Simulation summary

Q: What does r2SCAN with a full core hole give for an O atom (neighbours Ga at 1.85 Å (which has 4 O), Ga at 1.87 Å (4 O), Zn at 1.94 Å (3 O); 2.62 Å from the defect) at an O vacancy (charge 0; the missing O was bonded to 2 In, 1 Ga and 1 Zn; nearest metals Zn at 1.7 Å, In at 2.1 Å, In at 2.1 Å, Ga at 2.5 Å and In at 3.3 Å) in non-crystalline In–Ga–Zn oxide with [In]:[Ga]:[Zn] = 1:2:1 (remark: such values missed their lab check; a learned potential made the glass)?
A: The O K-edge absorption onset shift relative to the same atom without the defect is 0.00 eV and the O K-edge XAS centroid shift vs. the same atom in the defect-free structure is -0.19 eV.

Q: What does LAK with a full core hole on r2SCAN geometries give for an O atom (of a hydroxyl; neighbours Zn at 2.01 Å (which has 4 O), In at 2.17 Å (5 O); H at 0.968 Å; 0.97 Å from the defect) at interstitial H (charge +1; as a hydroxyl; nearest metals Zn at 2.4 Å, In at 2.7 Å, In at 2.8 Å, In at 3.0 Å and In at 3.5 Å) in amorphous In-Zn-O with In:Zn = 5:1 (remark: such values missed their lab check; a learned potential made the glass)?
A: The O K-edge absorption onset shift relative to the same atom without the defect is 2.15 eV and the O K-edge XAS centroid shift vs. the same atom in the defect-free structure is 0.79 eV.

Task: estimate the r2SCAN with a full core hole result for an O atom (neighbours Ga at 1.87 Å (which has 4 O), Zn at 1.91 Å (3 O), Zn at 2.07 Å (4 O), Zn at 2.10 Å (4 O); 2.84 Å from the defect) at an O vacancy (charge +2; the missing O was bonded to 4 Zn; nearest metals Zn at 1.9 Å, Zn at 2.4 Å, Zn at 2.7 Å, Zn at 2.8 Å and Ga at 3.1 Å) in amorphous Ga-Zn-O with Ga:Zn = 1:5 (remark: such values missed their lab check; a learned potential made the glass; includes a lasting rearrangement of the glass).
Answer: O K-edge absorption onset shift relative to the same atom without the defect -0.17 eV and O K-edge XAS centroid shift vs. the same atom in the defect-free structure 0.29 eV

Q: What does LAK with a full core hole on r2SCAN geometries give for an O atom (neighbours Zn at 1.90 Å (which has 3 O), In at 2.11 Å (5 O), In at 2.14 Å (6 O), In at 2.46 Å (6 O); 2.28 Å from the defect) at an O vacancy (charge +2; the missing O was bonded to 2 In and 1 Zn; nearest metals In at 2.3 Å, Zn at 2.4 Å, In at 2.6 Å, Zn at 2.9 Å and In at 3.1 Å) in non-crystalline In–Ga–Zn oxide with [In]:[Ga]:[Zn] = 4:1:1 (remark: such values missed their lab check; a learned potential made the glass)?
A: The O K-edge absorption onset shift relative to the same atom without the defect is 0.02 eV and the O K-edge XAS centroid shift vs. the same atom in the defect-free structure is -0.31 eV.

Task: estimate the LAK with a full core hole on r2SCAN geometries result for an O atom (of a hydroxyl; neighbours In at 2.10 Å (which has 5 O), Zn at 2.14 Å (4 O), Zn at 2.23 Å (4 O); H at 0.975 Å; 0.97 Å from the defect) at interstitial H (charge +1; as a hydroxyl; nearest metals Zn at 2.3 Å, Zn at 2.6 Å, In at 2.7 Å, Ga at 2.7 Å and Zn at 2.7 Å) in a-InGaZnO4 (cooling rate 270 K/ps) (remark: such values missed their lab check; a learned potential made the glass).
Answer: O K-edge absorption onset shift relative to the same atom without the defect 1.72 eV and O K-edge XAS centroid shift vs. the same atom in the defect-free structure 0.49 eV

Q: What does r2SCAN with half a core hole give for an O atom (neighbours Ga at 1.88 Å (which has 4 O), Ga at 1.89 Å (4 O), Ga at 1.98 Å (4 O); 2.21 Å from the defect) at an O vacancy (charge +2; the missing O was bonded to 1 In and 2 Ga; nearest metals Ga at 2.1 Å, Ga at 2.4 Å, In at 2.5 Å, Ga at 3.6 Å and Ga at 3.6 Å) in amorphous In-Ga-O with In:Ga = 1:5 (remark: such values missed their lab check; a learned potential made the glass; includes a lasting rearrangement of the glass)?
A: The O K-edge absorption onset shift relative to the same atom without the defect is 0.71 eV and the O K-edge XAS centroid shift vs. the same atom in the defect-free structure is -0.10 eV.

Q: What does r2SCAN with half a core hole give for an O atom (of a hydroxyl; neighbours Zn at 2.01 Å (which has 5 O), Zn at 2.01 Å (4 O), Zn at 2.02 Å (4 O); H at 0.971 Å; 0.97 Å from the defect) at interstitial H (charge +1; as a hydroxyl; nearest metals Zn at 2.2 Å, Zn at 2.4 Å, Zn at 2.4 Å, Zn at 2.5 Å and Zn at 3.2 Å) in non-crystalline In–Ga–Zn oxide with [In]:[Ga]:[Zn] = 2:1:3 (remark: such values missed their lab check; a learned potential made the glass; includes a lasting rearrangement of the glass)?
A: The O K-edge absorption onset shift relative to the same atom without the defect is 1.99 eV and the O K-edge XAS centroid shift vs. the same atom in the defect-free structure is 1.18 eV.

Q: What does r2SCAN with a full core hole give for an O atom (neighbours Ga at 1.83 Å (which has 4 O), Ga at 1.89 Å (5 O), Ga at 1.93 Å (3 O); 3.0 Å from the defect) at an O vacancy (charge 0; the missing O was bonded to 3 Ga; nearest metals Ga at 1.5 Å, Ga at 1.6 Å, Ga at 2.3 Å, Ga at 3.4 Å and Ga at 3.4 Å) in amorphous Ga-Zn-O with Ga:Zn = 5:1 (remark: such values missed their lab check; a learned potential made the glass)?
A: The O K-edge absorption onset shift relative to the same atom without the defect is -0.21 eV and the O K-edge XAS centroid shift vs. the same atom in the defect-free structure is 0.05 eV.